{"formula": "iridium (Ir)", "sg": "Fm3̄m, no. 225", "case": "under [211] uniaxial tensile stress", "xc": "r²SCAN", "remark": "past the first instability in r2SCAN", "shortest Ir-Ir distance (among the unstrained crystal's neighbours, at the highest stress) [Å]": 2.66, "longest Ir-Ir distance (among the unstrained crystal's neighbours, at the highest stress) [Å]": 2.96}
{"formula": "Ir₃Si", "sg": "I4/mcm, no. 140", "xc": "rev-vdW-DF2", "shortest Ir-Ir distance [Å]": 2.721, "shortest Ir-Si distance [Å]": 2.429}